Computed values

CH₃-functionalized α-cristobalite SiO₂(101) with 4.9 Si–CH₃ sites/nm², surface C atom (bonded to 3 H, and to O of the adsorbate; 0.3 Å above the adsorbate-free surface's top heavy atom) beside reacted atomic O (turned into CH3O (with CH3 from the slab, on Si)), surface concentration Γ = 0.61 nm⁻² by r²SCAN ΔSCF on r²SCAN+rVV10 geometries (remark: its lab check passed, but had no case like this; other products may be lower) -> C 1s binding energy (referenced to the vacuum level of the adsorbate-free surface, calibrated to one measured line) 291.61 eV